Computed values

Calculations on orthorhombic tantalum palladium sulfide Ta2PdS5 (#63) with r2SCAN+rVV10 yield a formation energy from the elements of -0.97 eV/atom. Calculations on a (012) slab of orthorhombic Fe2Ni5Ga intermetallic (#69) with r²SCAN (remark: on (012), next to Fe and Ni) yield an adsorption energy ΔE_ads of H2O dissociated into neighboring fragments, calculated with r2SCAN of -1.36 eV.